CCSD(T)//ωB97X-D3(BJ) predicts that the gas-phase dissociative electron attachment e⁻ + SnMe3(OSiH3) → SnMe3 + SiH3O⁻ (remark: not checked against measurements) has a thermochemical threshold energy at 0 K of 1.26 eV.